Computed values

PBE gives In2PtBa (Cmcm, No. 63) a density ρ of 8.47 g cm⁻³, a formation energy ΔEcp relative to the most competing phases of -36 meV atom⁻¹, an atomization energy per atom of 3.66 eV per atom and a DOS(EF) of 0.45 per eV per atom.